Computed values

compound & system & method & remark & result \\
\hline
bond-breaking step MoOF4* → MoF4* + O* on oxygen-precovered molybdenum (110), 10.7 O nm⁻² & 1.12 nm² cell & r2SCAN+rVV10//rev-vdW-DF2 & the same calculation in rev-vdW-DF2 missed its lab check on clean surfaces' barriers; the layer rearranges into a higher form than its reference, and a lower one may exist; an adsorbed state may be short-lived; the layer has a lower arrangement that the search missed & activation barrier from the adsorbed reactant 0.87 eV \\
decomposition of Ni(CH2CHCH2)2* to Ni(CH2CHCH2)* + CH2CHCH2* on Cl-covered Ni/Si-terminated NiSi(111) at 5.2 Cl/nm² & 1.16 nm² cell & optB88-vdW//rev-vdW-DF2 & the same calculation in rev-vdW-DF2 missed its lab check on clean surfaces' barriers; the layer rearranges into a higher form than its reference, and a lower one may exist; the search may have missed a lower arrangement of the layer & activation barrier from the adsorbed reactant 0.10 eV; energy of the transition state relative to the gas-phase reactant -1.60 eV \\
cyclo[CH(CH2CH3)CH2CH2CH2CH2](a) → cyclo[C(CH2CH3)CH2CH2CH2CH2](a) + H(a) step on a Ni2Al3(10-11) slab with Al termination & - & RPBE//rev-vdW-DF2 & the reactant is unbound in this method, so this means little & activation barrier from the adsorbed reactant 1.89 eV \\
the reaction Ru(acac)3* → Ru(acac)2* + acac* on Ru(0001) precovered with 3.1 C2H5 per nm² & 1.59 nm² cell, acac: acetylacetonate & optB88-vdW//rev-vdW-DF2 & the same calculation in rev-vdW-DF2 missed its lab check on clean surfaces' barriers; a lower path may have been missed; only an estimate, as no saddle converged & activation barrier from the adsorbed reactant 1.29 eV \\
the reaction SiHF3* → SiHF2* + F* on Si/Ti-terminated Ti5Si3(0001) & - & RPBE//rev-vdW-DF2 & the program warned about an electronic state; the barrier may be too low, as DFT didn't follow the whole path; it probably has a faster way to split & activation barrier from the adsorbed reactant 0.18 eV; energy of the transition state relative to the gas-phase reactant -0.86 eV \\
SiBrI3* decomposition to SiI3* + Br* on the Si termination of C49-TiSi2(021) in the a < c < b cell setting & - & optB88-vdW//rev-vdW-DF2 & the same calculation in rev-vdW-DF2 missed its lab check; a lower path, on which other bonds change too, may exist; further bonds break past the saddle & activation barrier from the adsorbed reactant 0.49 eV; energy of the transition state relative to the gas-phase reactant -0.26 eV \\
reaction Ir(cod)(Cp)* → Ir(cyclo[CCHCHCHCH])(cod)* + H* on Ir(111) precovered with 1.2 (Cp) per nm² & 1.61 nm² cell, cod: 1,5-cyclooctadiene & RPBE//rev-vdW-DF2 & the reactant is unbound in this method, so this means little & activation barrier from the adsorbed reactant 0.52 eV \\
reaction Al(N(CH3)2)3* → Al(N(CH3)2)2* + N(CH3)2* on Al-terminated θ-CuAl2(001) precovered with 3.8 N(CH3)2 per nm² & 1.83 nm² cell & optB88-vdW//rev-vdW-DF2 & the same calculation in rev-vdW-DF2 missed its lab check on clean surfaces' barriers; the surface itself rearranges; the layer rearranges into a higher form than its reference, and a lower one may exist & activation barrier from the adsorbed reactant 0.96 eV; energy of the transition state relative to the gas-phase reactant -0.20 eV; energy of the transition state less that on the clean surface, both relative to the gas 1.76 eV \\
reaction HfH(cyclo[CCHCHCHCH])Cp(NH)Cl* → Hf(cyclo[CCHCHCHCH])Cp(NH)Cl* + H* on Hf/N-terminated HfN(100) & - & r2SCAN+rVV10//rev-vdW-DF2 & the same calculation in rev-vdW-DF2 missed its lab check; the saddle has no imaginary mode on a rigid slab & activation barrier from the adsorbed reactant 1.01 eV \\
reaction Zr(N(CH3)2)3* → Zr(N(CH3)2)2* + N(CH3)2* on Al-terminated D023-ZrAl3(110) & - & r2SCAN+rVV10//rev-vdW-DF2 & the same calculation in rev-vdW-DF2 missed its lab check & activation barrier from the adsorbed reactant 1.09 eV \\
SiI2N(CH3)2* dissociation into N(CH3)2* + SiI2* on the silicon-terminated (210) surface of HfSi (b < c < a setting) & - & rev-vdW-DF2 & this method missed its lab check; only an estimate, as no saddle converged & activation barrier from the adsorbed reactant 0.29 eV \\
breakdown of CHCCHCHCHC already adsorbed on N/Ti-terminated TiN(100) into CHCCH* and CHCHC* & - & optB88-vdW//rev-vdW-DF2 & the same calculation in rev-vdW-DF2 missed its lab check & activation barrier from the adsorbed reactant 1.50 eV \\
breakdown of CH2NH2 already adsorbed on Co/Si-terminated CoSi2(110) into CH2* and NH2* & - & RPBE//rev-vdW-DF2 & - & activation barrier from the adsorbed reactant 1.05 eV \\
loss of one H from SiHOC(CH3)(CHC(CH3)(O))* to form SiOC(CH3)(CHC(CH3)(O))* and H* on platinum (111) & - & r2SCAN+rVV10//rev-vdW-DF2 & the same calculation in rev-vdW-DF2 missed its lab check & activation barrier from the adsorbed reactant 0.39 eV \\
the reaction Ni(CH2CHCH2)2* → Ni(CH2CHCH2)(CH2CCH2)* + H* on Ni-terminated δ-Ni2Si(100) (axes b < a < c) precovered with 22.9 Ni per nm² & 1.05 nm² cell & RPBE//rev-vdW-DF2 & close to its periodic image, so may depend on the cell's size; an adsorbed state may be short-lived; the program warned about an electronic state; only an estimate, as no saddle converged & activation barrier from the adsorbed reactant 1.10 eV \\
SiHOC(CH3)(CHC(CH3)(O))* → acac* + SiH* on Rh(100) & acac: acetylacetonate & optB88-vdW//rev-vdW-DF2 & the same calculation in rev-vdW-DF2 missed its lab check; the barrier may be too low, as DFT didn't follow the whole path & activation barrier from the adsorbed reactant 0.31 eV \\